Compound; Symmetry; Method; Elastic stiffness C46 [GPa]
C2H4Li2N2O6S; P21/c; r2SCAN+rVV10; 0.2